Calculated properties

With TASK, we obtain for H4CuO2Cl2 (space group Pmna) a maximum local spin moment of 0.669 Bohr magnetons.
With LDA, we obtain for CuCr4AlSe8 (space group F-43m) ([110] axis strained uniaxially by -2%) a maximum local spin moment of 3.249 Bohr magnetons.
Calculations on BaTi2AlO6 (space group Cm) with MS-PBEl yield a maximum local spin moment of 0.813 Bohr magnetons.
Calculations on Mn2Cl2BrI (space group Cm) (spiral order, spins rotating in 120° steps) with HSE06 yield a maximum local spin moment of 4.572 Bohr magnetons and an E − E(FM start) of -0.761 meV per Mn atom.
Calculations on Pb2Cu2Cr2TeS5 (space group Pm) with r2SCAN yield a maximum local spin moment of 3.014 Bohr magnetons.
Calculations on MnRuBr6 (space group C2/m) with HSE06 yield a maximum local spin moment of 4.530 Bohr magnetons.
With PBEsol, we obtain for MnBAsO (space group Pmc2_1) (pressure: 6 GPa) a maximum local spin moment of 3.164 Bohr magnetons.
With PBE0-1/3, we obtain for SrBiFeNbO6 (space group R3) (under biaxial strain of -2.25% in the (0001) plane, other dimensions fixed) a maximum local spin moment of 3.685 Bohr magnetons.